Simulation summary

| formula | space group | system | method | remark | ²⁷Al C_Q [MHz] | integrated spin magnetization in the atom's Voronoi volume [electrons] |
|---|---|---|---|---|---|---|
| HfO2 | Pca21 | Al on Hf's site, charge 0, spin 1/2, about C1 symmetry, nucleus: Al with 6 O at 1.91 to 2.01 Å, part of the defect, 1.97 Å from the atom with the most spin | DD-PBE0 on HSE06 geometries | a lower, rearranged state exists; the electron may be partly the host's own | 3.18 | -0.008 |